DFT results

crystal, symmetry, system, functional, result
NaBaBO3, C2/m, "H substituting for O (site 1 of 2), 1 in 24", RS-DDH, M_tot per cell 1 Bohr magnetons; highest spin moment of any atom 0.142 Bohr magnetons
Ca3Pt6PdB2, "C2/m, monoclinic", "neutral boron vacancy (V(B)), 36-atom simulation cell, with respect to the elemental phases", PET-MAD-S 1.6 (machine-learned potential), defect formation enthalpy ΔHf 0.95 eV
In4N2PSb, "Amm2, orthorhombic", -, vdW-DF2, "near-Fermi-level density of states (DOS, window half-width ≈ 0.4 eV) 0.192 states/eV per atom"
Ti2HfNb2C5, "R3m, rhombohedral", "neutral hafnium vacancy (V(Hf)), 40-atom supercell", PBEsol, "near-Fermi-level density of states (DOS, window half-width ≈ 0.4 eV) 0.292 states/eV per atom"